Calculated properties

ZnAl4O7 (space group C2/c, monoclinic), neutral O vacancy (site 1 of 4), 48-atom cell
functional: HSE06 hybrid DFT
calculated largest eigenvalue gap in the neighborhood of the Fermi level: 3.543 eV
calculated energy gap between occupied and unoccupied states: 3.543 eV

Sc3AsTe3 (space group P21/m, monoclinic), (0 1 0) slab, 3.9 Å film
functional: MS-PBEl
remark: doubtful: it includes the strain energy of another functional's geometry
specific surface energy: 0.55 J/m2

Mg2VO4 (space group Fd-3m, cubic), Cl substitutional on O, 6.25% Cl
functional: r2SCAN meta-GGA
remark: doubtful: the cells may differ in a second way, such as a distortion that only some of them made, so their differences needn't come from the stated change
density of states N(E) averaged over approximately EF ± 0.4 eV: 0.223 states/eV per atom

VRu2Zn (space group Immm, orthorhombic)
functional: r2SCAN meta-GGA
mean atomic volume: 13.2 A^3/atom

Mg3CdZn4O8 (space group C2, monoclinic), Ni substitutional on Zn (site 1 of 3), 1 in 8
functional: r2SCAN meta-GGA
cell spin magnetic moment: 2 μ_B
largest single-site spin moment (m_max): 1.645 μ_B

Sc3Sb2S (space group P-3m1, trigonal), neutral Sb vacancy, 24-atom cell
functional: r2SCAN meta-GGA
density of states N(E) averaged over approximately EF ± 0.4 eV: 0.434 states/eV per atom

NaGeP (space group P63mc), neutral P vacancy, 24-atom cell
functional: HSE06 hybrid DFT
calculated largest eigenvalue gap in the neighborhood of the Fermi level: 0.320 eV
calculated energy gap between occupied and unoccupied states: 0.000 eV

ZrCu2Zn (space group Fm-3m, cubic), neutral Zr-on-Zn antisite, 32-atom cell
functional: rMS-RPBEl
density of states N(E) averaged over approximately EF ± 0.4 eV: 0.493 states/eV per atom